Simulation summary

1. breakdown of MoO(CH3)Cl already adsorbed on molybdenum (110) into MoOCl* and CH3*: RPBE//rev-vdW-DF2 (remark: an earlier saddle may be higher) E_a from the adsorbed reactant 0.05 eV
2. thermal ALD of Ru on Ru(0001) from RuCp2, then HCHO, doses: 10 Pa for 2 s then 100 Pa for 10 s, with 5 s purges: a mean-field microkinetic model on RPBE//rev-vdW-DF2 (worse than guessing on published processes) (remark: this model missed its lab check; the model has no sink for the precursor's carbon, so any that stays limits growth; no growth of Ru; that may be false, as this functional puts deposition too far uphill) net Ru gain per ALD cycle at a substrate temperature of 200 °C 0.00 atoms/nm²
3. (2×1)-reconstructed Si(100) surface with one Si–NH2 and one Si–H per dimer, all Si–NH2 on the same side of the row, surface Si atom (bonded to N and 2 Si, and to O of the adsorbate; 1.5 Å below the adsorbate-free surface's top heavy atom) beside reacted acetylacetone (enol) (inserted into a surface Si-Si bond), adsorption density 0.85 nm⁻²: r²SCAN ΔSCF on r²SCAN+rVV10 geometries (remark: other products may be lower) Si 2p3/2 BE (vs. E_vac of the adsorbate-free surface, one-point calibration to experiment) 104.75 eV, Si 2p3/2 binding energy shift relative to the substrate peak 1.50 eV, initial-state contribution to the Si 2p3/2 core-level shift relative to the substrate peak 0.82 eV, Si 2p3/2 final-state shift vs. the substrate line 0.68 eV
4. reaction Ir(MeCp)(chd)* → Ir(cyclo[CH2CHCHCHCHCH])(MeCp)* + H* on Ir(111) precovered with 5.0 O per nm², 1.61 nm² cell, chd: 1,3-cyclohexadiene: RPBE//rev-vdW-DF2 change in transition-state energy from the clean surface, with both energies relative to the gas -0.20 eV
5. Rh(111) with adsorbed CH3C(CH3)O: RPBE//rev-vdW-DF2 (remark: the same calculation in rev-vdW-DF2 missed its lab check) chemisorption or physisorption energy (negative if bound) 0.37 eV, energy of formation from CH4(g), H2O(g) and H2(g) 3.55 eV
6. gas-phase dissociative ionization e⁻ + In(C5Me5)Me → In(C5Me5) + CH3⁺ + 2 e⁻: ωB97M-V//ωB97X-D3(BJ) (remark: not checked against measurements) thermodynamic threshold energy at 0 K 10.06 eV
7. cubic nickel monoaluminide in Pm-3m, No. 221, [1-11] step on the (110) surface, non-reconstructed (6 5 -1) vicinal slab, 1 ML step height, 12.9 Å terrace width: RPBE on rescaled PBEsol geometries (remark: such dipoles came out smaller than the few measured ones) step-induced dipole moment μ per edge repeat (μ > 0 lowers the work function) 0.179 D
8. centrosymmetric orthorhombic (Pbcn) HfO2 with Ce dopants on 6.25% of the metal sites, epitaxially strained to the (111) plane of the polar phase at +2% biaxial strain, in its own lowest-energy orientation, single Hf30Ce2O64 SQS: r²SCAN+rVV10 cell volume divided by the number of cation sites 36.22 Å^3, half the trace of the in-plane stress tensor (tensile positive) 2.5 GPa
9. non-crystalline HfO2 with 6.7 surface OH groups per square nanometer, reaction [C4H10N]* + HfCl4 → Cl* + [C4H10N]HfCl3 at a full inhibitor layer of butylamine (bound by BuNH2 + OH* → C4H10N* + H2O; 4.2 per nm²), 1.19 nm² slab cell, gas phase at 10 Pa: transition-state theory on optB88-vdW//r²SCAN+rVV10 (remark: not checked against measurements; one patch of a glass that a learned potential made; with estimated vibrations) log k (base 10, k in s⁻¹) for the surface reaction from the adsorbed state at 250 °C 6.2
10. CrCl + Cl channel of gas-phase CrCl2 dissociation: ωB97M-V//ωB97X-D3(BJ) (remark: not checked against measurements) bond dissociation energy at 0 K 3.81 eV
11. reaction TaHCp2* → TaH(Cp)* + (Cp)* on Si-terminated TaSi2(10-12): rev-vdW-DF2 (remark: this method missed its lab check; the barrier may be far too high, as the path may not begin at the reactant's lowest pose) E_a from the adsorbed reactant 0.97 eV
12. cubic tantalum(IV) carbide in Fm-3m, No. 225, random distribution of carbon vacancies, concentration 24% on the carbon sublattice, 12.0 per 100 sites overall: DFT (PBEsol) typical nearest-neighbour C–C separation 3.08 Å, typical shortest C–Ta distance for each C atom 2.15 Å, typical nearest-neighbour Ta–Ta separation 3.05 Å
13. 3C-SiC (F-43m) with B on 3.7% of the Si sites (1.8×10²¹ cm⁻³), periodic array of neutral dopants, at the undoped r2SCAN lattice, no spin-orbit coupling: LAK on r²SCAN geometries (remark: not checked against measurements) E_VBM − E_F (pristine host, rigid bands, equal hole concentration) 0.184 eV, rigid-band DOS at E_F of the host at the same p-type carrier concentration 1.4e+22 per eV per cm³
14. Cl substituting for Al at the coincidence interface of Al3Sc(111) with two sheets of graphene, solute density one per 0.87 nm², 3:16 coincidence cell, 30° rotation, graphene strained by 1.8% and 1.8%: RPBE+D4 (remark: not checked against measurements; an idealized interface, with no sites tried inside the graphene; the solute relaxes over 1 Å off that site) solute segregation energy to the energetically preferred site from a substitutional site in bulk Al3Sc (negative if bound) -2.35 eV
15. glassy Ga2O3, Ga atom (bonded to 4 O; 2.85 Å from the defect) at an O vacancy (charge 0; the missing O was bonded to 3 Ga; nearest metals Ga at 1.5 Å, Ga at 1.7 Å, Ga at 2.0 Å, Ga at 2.8 Å and Ga at 3.1 Å): HSE06 on r²SCAN geometries (remark: such values missed their lab check; a learned potential made the glass) C_Q(⁷¹Ga) 24.6 MHz
16. gaseous RhS, name: rhodium monosulfide: ωB97M-V//ωB97X-D3(BJ) (remark: the doublet is spin-contaminated, so the true gap may differ much) doublet-state electronic energy with respect to the quartet state 0.28 eV
17. gallium mononitride, tungsten-on-gallium substitution (W_Ga), charge +3, atom: N with 1 W at 1.88 Å and 3 Ga at 2.08 Å, 1.9 Å from the defect: PBEsol ΔSCF on r²SCAN geometries (remark: such values missed their lab check; less sure, as charge may have moved towards the hole) N 1s core-level shift (CLS) referenced to the ideal bulk crystal 2.02 eV
18. interstitial O in amorphous In-Ga-Zn oxide (In:Ga:Zn = 1:2:1), at a site where it rests at charge 0 as a peroxide ion, with O bonded to Ga at 1.89 Å, Zn at 2.09 Å, and O bonded to Zn at 2.03 Å, In at 2.16 Å, Fermi level at the conduction band minimum, against ½O2: HISS (remark: a learned potential made the glass; not checked against measurements, and a related check on crystals missed; one site in one model) defect formation energy, q = 0 0.77 eV, defect formation energy, q = -2 -2.22 eV
19. surface reaction WOCl4(ads) + H(ads) → WOCl3(ads) + HCl(ads) on W(110): optB88-vdW//rev-vdW-DF2 (remark: the same calculation in rev-vdW-DF2 missed its lab check; the barrier may be far too high, as the path may not begin at the reactant's lowest pose; only an estimate, as no saddle converged) E_TS − E_IS, with the reactants adsorbed separately as the initial state 2.05 eV
20. Al(C2H5) adsorbed on the Al/Rh-terminated RhAl(110) surface: rev-vdW-DF2 net Bader charge of the adsorbate 1.07 e, adsorption-induced work function change at a coverage of one adsorbate per 1.01 nm² -0.35 eV, highest harmonic vibrational frequency of the adsorbate 2992 cm-1
21. α-quartz SiO2(10-10) with 7.6 vicinal silanols per nm², recoil ejection of OH from the surface, kick along the outward normal to the group OH as a whole, which has 1 O-Si bond to the surface and whose O lies 0.01 Å below the highest atom, 1.31 nm² cell at 0 K: HSE06 on r²SCAN geometries (remark: not checked against measurements) ΔE for removal of neutral OH to infinity (all atoms frozen) 6.32 eV
22. gaseous Al(AsH3), name: (arsine)aluminium: ωB97M-V//ωB97X-D3(BJ) spin degeneracy of the electronic ground state 2
23. ZrCp2Me2 adsorbed on hydroxylated α-Al2O3(0001), with 15.3 bridging OH per nm², coverage 0.73 per nm², intact: r²SCAN+rVV10 (remark: not checked against measurements) E_slab+ads − E_slab − E_ads,free -0.88 eV
24. fcc Cu(111) / Sc-terminated C15 Al2Sc(111) junction, bottom-up layer order, 4:1 surface-cell ratio, up to 2.8% applied strain, close-packed rows parallel: DFT (PBEsol) (remark: the same calculation in r2SCAN missed its lab check; an idealized interface) work of adhesion between lower copper and upper Al2Sc 3.15 J/m^2
25. orthorhombic IrZr in Cmcm, No. 63, DFT-r2SCAN optimised structure, a_0 < c_0 < b_0: DFT (r2SCAN) average Fermi velocity 6.42 ×10⁵ m/s
26. atomic O adsorbed on amorphous Si3N4 with 4.3 F and 4.3 NH per nm², 0.86/nm² coverage: HSE06-D3//r²SCAN+rVV10 (remark: not checked against measurements; one small patch, and a learned potential made the glass; the surface is metastable, as it has a lower form; a bond of the surface opens) E_slab+ads − E_slab − E_ads,free -5.48 eV, E_ad referenced to 0.5 O2 -2.77 eV
27. initially bare Ge(100), with buckled dimers (p(2×2)), after adsorbing 6.3 F per nm², reaction 1/2 F2(g) → F(surface), 1.28 nm² cell: rev-vdW-DF2//r²SCAN+rVV10 (remark: r2SCAN+rVV10 missed its lab check on metals) mean differential reaction energy over the range from zero to this coverage -3.44 eV, mean ΔE_rxn from 4.7 nm⁻² up to this coverage -3.34 eV
28. cuprite (red copper oxide), oxygen divacancy (V_O–V_O), charge 0, atom: Cu with 1 O at 1.96 Å and 3 Cu at 2.45 to 2.46 Å, 1.5 Å from the defect: DFT (r2SCAN) (remark: the vacancy's electrons may be shared out unevenly) ground-state Bader charge of Cu 0.24 e, shift in the QTAIM atomic charge of Cu from its value in the defect-free crystal -0.31 e
29. α-titanium in P6_3/mmc, No. 194, molybdenum-vacancy complex (V_Ti–Mo_Ti), in the energetically most favorable arrangement on its migration route: DFT (PBEsol) (remark: a rival form or path lies close; this method missed its lab check) lowest principal elastic dipole moment (positive sign: defect expands the lattice) -12.0 eV, intermediate principal elastic dipole component (sign convention: positive = expansive) -9.1 eV, largest principal value of the elastic dipole tensor (positive for lattice expansion) 0.6 eV
30. gaseous CrBr3, name: chromium tribromide: ωB97M-V//ωB97X-D3(BJ) anion energy change on optimisation from the neutral molecule's geometry -0.62 eV
31. one Cr atom on free-standing monolayer 1T-PtSe2 with one Se vacancy in the upper face, at the transition state for passing through: r²SCAN+rVV10 structural deformation energy of the sheet 1.03 eV
32. magnesium monoxide, carbon interstitial (C_i), charge-neutral, N↑ − N↓ = 2: r²SCAN + T-matrix and Boltzmann transport (remark: this method missed its lab check; leaves out scattering by the defect's spin or reorientation) 300 K lattice thermal conductivity at a defect density of 1E17 cm-3 53.8 W m-1 K-1, lattice thermal conductivity at room temperature for a defect concentration of 1 × 10¹⁸ cm⁻³ 53.5 W m-1 K-1, k_L (300 K, defect conc. 1e19 cm⁻³) 51.4 W m-1 K-1, lattice contribution to the thermal conductivity at room temperature with 1 × 10²⁰ defects per cm³ 39.1 W m-1 K-1, κ_L at room temperature with 1 × 10²¹ defects/cm³ 17.9 W m-1 K-1